Simulation summary

monoclinic Al13 Os4 (#12), tin substitutional on aluminum (site 1 of 7), 3.85% Sn doping
functional: PBE
lattice constant a: 17.83 Å
lattice constant b: 4.260 Å
lattice constant c: 7.828 Å
mean distance from the doped site to its 10 nearest neighbours: 2.929 Å
change in volume per atom: 1.324 %

monoclinic N7 O1 Si6 (#6), middle pair
functional: PBEsol
lattice constant a: 7.903 Å
lattice constant b: 5.771 Å
lattice constant c: 7.552 Å
shortest distance between the two O atoms: 3.595 Å

monoclinic Ge1 N8 Si5 (#6)
functional: PBE
lattice constant a: 7.721 Å
lattice constant b: 2.956 Å
lattice constant c: 7.745 Å

CaBe2CS (P3m1), P substituting for S, under +1.2% of biaxial strain in the (0001) plane (on the ordered crystal's own axes), 1 in 6
functional: PBE
lattice constant a: 3.473 Å
lattice constant c: 6.334 Å
mean distance from the doped site to its 4 nearest neighbours: 2.190 Å
change in volume per atom: 0.112 %

orthorhombic Al1 As4 Ga3 (#25)
functional: PBEsol
lattice constant a: 4.023 Å
lattice constant b: 8.045 Å
lattice constant c: 5.688 Å

monoclinic Cd3 S2 Se1 (#8), phosphorus substitutional on selenium (site 1 of 2), on 1 of 6 sublattice sites
functional: PBEsol
lattice constant a: 15.51 Å
lattice constant b: 4.122 Å
lattice constant c: 9.957 Å
mean distance from the doped site to its 4 nearest neighbours: 2.485 Å
change in volume per atom: -0.753 %

beta-Sn3N4 (#176)
functional: PBE
lattice constant a: 8.936 Å
lattice constant c: 3.470 Å
density: 5.705 g/cm³
mean distance to the nearest neighbour: 2.051 Å
shortest distance between two atoms: 2.047 Å
experiment: Sn3N4 (γ, spinel, Fd-3m): density 7.42 g/cm³

trigonal Cd1 O2 Zn1 (#156)
functional: PBEsol
lattice constant a: 3.369 Å
lattice constant c: 5.615 Å
density: 6.311 g/cm³
mean distance to the nearest neighbour: 2.013 Å
mean distance from Cd to its 4 nearest neighbours: 2.161 Å

cubic Laves phase LuAl2 (Fd-3m)
functional: r2SCAN
lattice constant a: 7.708 Å
experiment: a = 7.742 Å (Cu2Mg type)

trigonal Hg1 S2 Zn1 (#156)
functional: r2SCAN
lattice constant a: 3.970 Å
lattice constant c: 19.88 Å

trigonal Al3 Cu2 (#164), indium substitutional on copper, on 1 of 12 sublattice sites
functional: r2SCAN
lattice constant a: 4.135 Å
lattice constant c: 5.117 Å
mean distance from the doped site to its 11 nearest neighbours: 2.818 Å
change in volume per atom: 4.292 %

monoclinic Hf1 N4 Ti1 Zr2 (#10), molybdenum substitutional on zirconium (site 2 of 2), on 1 of 8 sublattice sites
functional: r2SCAN
lattice constant a: 5.446 Å
lattice constant b: 3.170 Å
lattice constant c: 5.520 Å
mean distance from the doped site to its 6 nearest neighbours: 2.287 Å
change in volume per atom: -1.075 %

rhombohedral F4 Lu1 Rb1 (#166), barium substitutional on rubidium, on 1 of 4 sublattice sites
functional: PBEsol
lattice constant a: 3.928 Å
lattice constant c: 21.85 Å
mean distance from the doped site to its 6 nearest neighbours: 2.650 Å
change in volume per atom: 2.337 %

tetragonal Hf1 N2 Ti1 (#123)
functional: PBE
lattice constant a: 3.127 Å
lattice constant c: 4.404 Å

cubic Ti (#225), substitutional scandium, on 1 of 27 sublattice sites
functional: PBE
lattice constant a: 4.126 Å
mean distance from the doped site to its 12 nearest neighbours: 2.969 Å
change in volume per atom: 1.242 %

fcc Ni
functional: PBEsol
lattice constant a: 3.463 Å
density: 9.385 g/cm³
mean distance to the nearest neighbour: 2.449 Å
mean distance from Ni to its 12 nearest neighbours: 2.449 Å
experiment: a = 3.52 Å, density 8.85 g/cm³ (99.0% Ni, annealed)

LiGaTe2 (R3m), Hg substituting for Li, 14.3% Hg
functional: PBE
lattice constant a: 4.454 Å
lattice constant c: 21.81 Å
mean distance from the doped site to its 4 nearest neighbours: 2.882 Å
change in volume per atom: 1.957 %

hexagonal In1 Te1 (#194)
functional: r2SCAN+D3(BJ)
lattice constant a: 4.314 Å
lattice constant c: 17.93 Å
density: 5.573 g/cm³
mean distance to the nearest neighbour: 2.814 Å
mean spacing of the layers: 8.964 Å
experiment: In1 Te1 (tetragonal, I4/mcm): density 6.29 g/cm³

tetragonal O6 Ru1 Sr2 Ti1 (#123), sodium substitutional on strontium, on 1 of 8 sublattice sites
functional: LDA
lattice constant a: 5.464 Å
lattice constant c: 3.803 Å
mean distance from the doped site to its 12 nearest neighbours: 2.743 Å
change in volume per atom: -0.768 %

NbSnS4 (P-3m1), Ga substituting for Sn, 1 in 4
functional: r2SCAN+D3(BJ)
lattice constant a: 3.496 Å
lattice constant c: 11.51 Å
mean distance from the doped site to its 6 nearest neighbours: 2.448 Å
change in volume per atom: -3.590 %

rhombohedral Fe3 Ni4 (#160)
functional: PBE
lattice constant a: 2.513 Å
lattice constant c: 43.39 Å

orthorhombic Ge1 S2 Sn1 (#31), bismuth substitutional on tin, 25% Bi doping
functional: rev-vdW-DF2
lattice constant a: 3.800 Å
lattice constant b: 11.02 Å
lattice constant c: 4.357 Å
mean distance from the doped site to its 3 nearest neighbours: 2.816 Å
change in volume per atom: 0.224 %

monoclinic Ga1 In4 P5 (#8), zinc substitutional on indium (site 4 of 4), on 1 of 12 sublattice sites
functional: r2SCAN
lattice constant a: 7.084 Å
lattice constant b: 4.093 Å
lattice constant c: 16.85 Å
mean distance from the doped site to its 4 nearest neighbours: 2.382 Å
change in volume per atom: -1.903 %

tetragonal F1 K1 Nb4 O5 (#123), boron substitutional on oxygen (4-fold site), on 1 of 15 sublattice sites
functional: r2SCAN
lattice constant a: 4.172 Å
lattice constant c: 8.417 Å
mean distance from the doped site to its 4 nearest neighbours: 2.126 Å
change in volume per atom: 1.028 %

cubic Mo1 Ta1 (#221), hafnium substitutional on tantalum, on 1 of 16 sublattice sites
functional: PBEsol
lattice constant a: 3.201 Å
mean distance from the doped site to its 8 nearest neighbours: 2.798 Å
change in volume per atom: 0.399 %

4H-SiC, phosphorus substitutional on carbon (site 1 of 2), on 1 of 16 sublattice sites
functional: PBEsol
lattice constant a: 3.116 Å
lattice constant c: 10.21 Å
mean distance from the doped site to its 4 nearest neighbours: 2.166 Å
change in volume per atom: 3.698 %

Cd1 O1, thin (10-10)-oriented layer, thickness ≈ 12 Å
functional: LDA
lattice constant a: 3.585 Å
lattice constant b: 5.561 Å
mean distance to the nearest neighbour: 2.111 Å
height between the outermost atoms: 10.38 Å

Li2AgSn (Fm-3m), Cd substituting for Sn, 1 in 8
functional: LDA
lattice constant a: 6.305 Å
mean distance from the doped site to its 8 nearest neighbours: 2.726 Å
change in volume per atom: -0.330 %

tetragonal K2 Nb1 O6 Ta1 (#123)
functional: PBEsol
lattice constant a: 3.986 Å
lattice constant c: 7.973 Å

HfGeSi2O8 (C2)
functional: PBE
lattice constant a: 7.603 Å
lattice constant b: 7.578 Å
lattice constant c: 7.537 Å
density: 3.329 g/cm³
mean distance to the nearest neighbour: 1.669 Å
mean distance from Hf to its 4 nearest neighbours: 1.944 Å

trigonal Al4 S1 Se3 (#156), chlorine substitutional on sulfur, on 1 of 4 sublattice sites
functional: PBE+D3(BJ)
lattice constant a: 3.692 Å
lattice constant c: 16.12 Å
mean distance from the doped site to its 3 nearest neighbours: 2.608 Å
change in volume per atom: 0.385 %

monoclinic Hf1 Si2 Zr1 (#11)
functional: PBE
lattice constant a: 5.286 Å
lattice constant b: 3.801 Å
lattice constant c: 6.959 Å
density: 7.740 g/cm³
mean distance to the nearest neighbour: 2.603 Å
β of the conventional cell: 90.13 °